Computed values

Compound  System  Functional  Remark  Ga 2p chemical shift in binding energy, referenced to the average of all Ga sites in the defect-free film [eV]
non-crystalline Ga₂O₃  Ga atom (neighbours O at 1.92, 1.97, 1.97, 2.00, 2.01 and 2.12 Å; nearest metal Ga at 2.89 Å; 3.63 Å from the defect) at interstitial H (charge +1; as a hydroxyl; nearest metals Ga at 2.4 Å, Ga at 2.5 Å, Ga at 2.8 Å, Ga at 3.3 Å and Ga at 3.3 Å)  r2SCAN ΔSCF  not checked against measurements; a learned potential made the glass; includes a lasting rearrangement of the glass; without the cell's charged background, about 0.2 eV higher per unit of positive charge  -0.46